Calculated properties

r2SCAN run on ZnFe2Ti2 in Immm, orthorhombic finished: nearest neighbours (Fe–Fe) = 2.19 Å, nearest neighbours (Fe–Zn) = 2.46 Å, nearest neighbours (Ti–Fe) = 2.53 Å
r2SCAN run on AlMg4Ca5 in P4/mmm, tetragonal finished: nearest neighbours (Ca–Al) = 3.27 Å, nearest neighbours (Ca–Mg) = 3.41 Å
r2SCAN run on LaZrSbO6 in P-31c finished: nearest neighbours (Sb–O) = 1.99 Å, nearest neighbours (Zr–O) = 2.10 Å, nearest neighbours (La–O) = 2.47 Å
r2SCAN+rVV10 run on BaSr3S4 in Cmmm finished: nearest neighbours (Sr–S) = 3.00 Å, nearest neighbours (Ba–S) = 3.12 Å
r2SCAN+rVV10 run on CrCsP2O2Se4S in C2, monoclinic finished: nearest neighbours (P–O) = 1.57 Å, nearest neighbours (Cr–O) = 2.02 Å, nearest neighbours (P–Se) = 2.22 Å, nearest neighbours (P–S) = 2.26 Å, nearest neighbours (Se–Se) = 2.28 Å, nearest neighbours (Cs–O) = 3.31 Å
r2SCAN+rVV10 run on C17H15CdNO6 in C2/c finished: nearest neighbours (H–C) = 1.08 Å, nearest neighbours (C–O) = 1.26 Å, nearest neighbours (N–C) = 1.34 Å, nearest neighbours (C–C) = 1.38 Å, nearest neighbours (N–Cd) = 2.27 Å
r2SCAN run on W3V8Nb in P3m1, trigonal finished: nearest neighbours (V–V) = 2.44 Å, nearest neighbours (V–W) = 2.85 Å, nearest neighbours (Nb–V) = 2.90 Å
r2SCAN run on Ba3In2GeSi in Imm2 finished: nearest neighbours (In–Si) = 2.70 Å, nearest neighbours (In–Ge) = 2.73 Å, nearest neighbours (Ba–Ge) = 3.54 Å, nearest neighbours (Ba–In) = 3.55 Å